Calculated properties

Within HSE06 (partly with r²SCAN force constants) + T-matrix and Boltzmann transport, Sc on Zn's site in ZnInGaO4 (R3m) (ordered model, charge +1, no free-carrier scattering, averaged over directions) (remark: the same calculation in r2SCAN missed its lab check on dopants that give free carriers; the defect's scattering is probably a little low; the real, disordered material conducts heat much less well) is found to have a κph (T = 300 K, n_def = 1 × 10¹⁷ cm⁻³) of 25.4 W/(m K), a phonon thermal conductivity at 300 K and a defect density of 1 × 10¹⁸ cm⁻³ of 25.4 W/(m K), a 300 K lattice thermal conductivity at a defect density of 1E19 cm-3 of 25.3 W/(m K), a lattice thermal conductivity κL (300 K, 1e20 defects/cm³) of 24.3 W/(m K) and a κph (T = 300 K, n_def = 1 × 10²¹ cm⁻³) of 19.4 W/(m K).
Within PBEsol (partly with r²SCAN force constants) + T-matrix and Boltzmann transport, Zn substituting for Si (ZnSi) in 3C-silicon carbide (F-43m) (charge -2, no free-carrier scattering) (remark: the same calculation in r2SCAN missed its lab check on dopants that give free carriers; the defect's scattering is probably a little low; may not be converged in the phonon mesh) is found to have a κph (T = 300 K, n_def = 1 × 10¹⁷ cm⁻³) of 480 W/(m K), a phonon thermal conductivity at 300 K and a defect density of 1 × 10¹⁸ cm⁻³ of 461 W/(m K), a 300 K lattice thermal conductivity at a defect density of 1E19 cm-3 of 379 W/(m K), a lattice thermal conductivity κL (300 K, 1e20 defects/cm³) of 222 W/(m K) and a κph (T = 300 K, n_def = 1 × 10²¹ cm⁻³) of 99.1 W/(m K).
Ga substituting for Al (GaAl) in aluminum nitride (neutral, 1e20 defects/cm³, averaged over directions) was studied in HSE06 (partly with r²SCAN force constants) + T-matrix and Boltzmann transport (remark: the same calculation in r2SCAN missed its lab check), where its lattice thermal conductivity κL at 300 K for a boundary mean free path of 20 nm equals 30.7 W/(m K), its lattice thermal conductivity κL at 300 K for a boundary mean free path of 100 nm equals 66.2 W/(m K) and its lattice thermal conductivity κL at 300 K for a boundary mean free path of 1000 nm equals 114 W/(m K).
H on O's site in monoclinic ZrO2 (P21/c) (threefold O site, charge +1, no free-carrier scattering, 1e20 defects/cm³, axes a < b < c) was studied in r²SCAN + T-matrix and Boltzmann transport (remark: this method missed its lab check on dopants that give free carriers; the defect's scattering is probably a little low; the host's anharmonic force constants fit less well than usual), where its a-axis phonon thermal conductivity at 300 K equals 9.98 W/(m K), its b-axis lattice thermal conductivity κ_lat at 300 K equals 11.6 W/(m K) and its phonon thermal conductivity normal to the (001) plane at 300 K equals 8.85 W/(m K).
Zr substituting for In (ZrIn) in indium(III) phosphide (charge +1, no free-carrier scattering, 1e20 defects/cm³) was studied in r²SCAN + T-matrix and Boltzmann transport (remark: this method missed its lab check on dopants that give free carriers), where its lattice thermal conductivity κL at 300 K in the mass-only approximation for defect scattering equals 55.9 W/(m K).
As substituting for N (AsN) in beta-silicon nitride (P63/m) (6h N site, neutral, As relaxed off the site, averaged over directions) was studied in HSE06 (partly with r²SCAN force constants) + T-matrix and Boltzmann transport (remark: the same calculation in r2SCAN missed its lab check; may not be converged in the phonon mesh; rough, as it's largely extrapolated to long waves; this method makes the pure crystal's conductivity far too high), where its κph (T = 300 K, n_def = 1 × 10²¹ cm⁻³) equals 26.5 W/(m K).
Ta substituting for Al (TaAl) in sapphire (aluminum oxide) (charge +2, no free-carrier scattering, 1e20 defects/cm³, averaged over directions) was studied in HSE06 (partly with r²SCAN force constants) + T-matrix and Boltzmann transport (remark: the same calculation in r2SCAN missed its lab check on dopants that give free carriers; may not be converged in the phonon mesh), where its lattice thermal conductivity κL at 300 K in the mass-only approximation for defect scattering equals 26.7 W/(m K).
Interstitial Cr in C (Fd-3m) (neutral) was studied in PBEsol (partly with r²SCAN force constants) + T-matrix and Boltzmann transport (remark: the same calculation in r2SCAN missed its lab check; rough, as it's largely extrapolated to long waves; from a small supercell, whose images affect the defect strongly; rough, as a distortion around the defect is nearly unstable), where its κph (T = 300 K, n_def = 1 × 10²¹ cm⁻³) equals 53.4 W/(m K).
K substituting for Ga (KGa) in gallium(III) arsenide (charge -2, K relaxed off the site, no free-carrier scattering) was studied in PBEsol (partly with r²SCAN force constants) + T-matrix and Boltzmann transport (remark: the same calculation in r2SCAN missed its lab check on dopants that give free carriers; the defect's scattering is probably a little low; from a small supercell, whose images affect the defect strongly; rough, as an atom is too loosely held to be harmonic), where its κph (T = 300 K, n_def = 1 × 10¹⁷ cm⁻³) equals 35.7 W/(m K), its phonon thermal conductivity at 300 K and a defect density of 1 × 10¹⁸ cm⁻³ equals 34.0 W/(m K), its 300 K lattice thermal conductivity at a defect density of 1E19 cm-3 equals 26.0 W/(m K), its lattice thermal conductivity κL (300 K, 1e20 defects/cm³) equals 12.7 W/(m K) and its κph (T = 300 K, n_def = 1 × 10²¹ cm⁻³) equals 4.43 W/(m K).
Within HSE06 (partly with r²SCAN force constants) + T-matrix and Boltzmann transport, F substituting for O (FO) in baddeleyite-type hafnia (threefold O site, charge +1, no free-carrier scattering, 1e20 defects/cm³, axes a < b < c) (remark: the same calculation in r2SCAN missed its lab check on dopants that give free carriers; the defect's scattering is probably a little low; the host's anharmonic force constants fit less well than usual) is found to have an a-axis phonon thermal conductivity at 300 K of 12.9 W/(m K), a b-axis lattice thermal conductivity κ_lat at 300 K of 13.7 W/(m K) and a phonon thermal conductivity normal to the (001) plane at 300 K of 11.0 W/(m K).
Mg substituting for Ge (MgGe) in zincblende GeSi (ordered model, charge -2, no free-carrier scattering, 1e20 defects/cm³) was studied in PBEsol (partly with r²SCAN force constants) + T-matrix and Boltzmann transport (remark: the same calculation in r2SCAN missed its lab check on dopants that give free carriers; the change in the bonds probably reaches beyond the atoms calculated; the real, disordered material conducts heat much less well), where its lattice thermal conductivity κL at 300 K in the mass-only approximation for defect scattering equals 80.3 W/(m K) and its κL (300 K, defect IFC perturbation only) equals 43.0 W/(m K).
Within PBEsol (partly with r²SCAN force constants) + T-matrix and Boltzmann transport, Cl substituting for N (ClN) in gallium(III) nitride (charge +2, no free-carrier scattering, averaged over directions) (remark: the same calculation in r2SCAN missed its lab check on dopants that give free carriers; the defect's scattering is probably a little low) is found to have a κph (T = 300 K, n_def = 1 × 10¹⁷ cm⁻³) of 224 W/(m K), a phonon thermal conductivity at 300 K and a defect density of 1 × 10¹⁸ cm⁻³ of 221 W/(m K), a 300 K lattice thermal conductivity at a defect density of 1E19 cm-3 of 194 W/(m K), a lattice thermal conductivity κL (300 K, 1e20 defects/cm³) of 114 W/(m K) and a κph (T = 300 K, n_def = 1 × 10²¹ cm⁻³) of 47.5 W/(m K).
Substitutional O (OSi) in silicon (neutral, O relaxed off the site, like an interstitial beside a vacancy) was studied in PBEsol (partly with r²SCAN force constants) + T-matrix and Boltzmann transport (remark: the same calculation in r2SCAN missed its lab check; from a small supercell, whose images affect the defect strongly), where its κph (T = 300 K, n_def = 1 × 10¹⁷ cm⁻³) equals 129 W/(m K), its phonon thermal conductivity at 300 K and a defect density of 1 × 10¹⁸ cm⁻³ equals 120 W/(m K), its 300 K lattice thermal conductivity at a defect density of 1E19 cm-3 equals 90.2 W/(m K) and its lattice thermal conductivity κL (300 K, 1e20 defects/cm³) equals 40.7 W/(m K).
Within PBEsol (partly with r²SCAN force constants) + T-matrix and Boltzmann transport, Sn on Zn's site in wurtzite ZnO (P63mc) (charge +2, no free-carrier scattering, 1e20 defects/cm³) (remark: the same calculation in r2SCAN missed its lab check on dopants that give free carriers; the defect's scattering is probably a little low; the change in the bonds probably reaches beyond the atoms calculated) is found to have a κL (⊥ c, 300 K) of 32.1 W/(m K) and a lattice thermal conductivity along the c axis at 300 K of 32.4 W/(m K).
Zn substituting for Cd (ZnCd) in cadmium telluride (neutral, 1e20 defects/cm³) was studied in r²SCAN + T-matrix and Boltzmann transport (remark: this method missed its lab check; a lower structure may have been missed; this charge state may not be the stable one), where its lattice thermal conductivity κL at 300 K in the mass-only approximation for defect scattering equals 5.88 W/(m K) and its κL (300 K, defect IFC perturbation only) equals 5.78 W/(m K).
Li substituting for Ga (LiGa) in beta-gallium(III) oxide (C2/m) (tetrahedral Ga site, charge -2, no free-carrier scattering, 1e20 defects/cm³, averaged over directions) was studied in PBEsol (partly with r²SCAN force constants) + T-matrix and Boltzmann transport (remark: the same calculation in r2SCAN missed its lab check on dopants that give free carriers; the change in the bonds probably reaches beyond the atoms calculated), where its lattice thermal conductivity κL at 300 K in the mass-only approximation for defect scattering equals 16.2 W/(m K).